Calculated properties

PBE gives a neutral Hf vacancy in SnHfSSe3 (#156) (vs. pure elements, 24 atoms/cell) (remark: doubtful: it includes the strain energy of another functional's geometry) a ΔE_f of 6.9 eV.

PBEsol predicts that the (100) surface of W3Mo2 (C2/m) (19.5 Å film) has a density of states within about 0.2 eV of the Fermi energy of 0.688 states/eV per atom.